With r2SCAN, we obtain for Ca₆Au₂N₃Cl [P3̄m1] a total magnetic moment per atom of 0.00 μ_B/atom.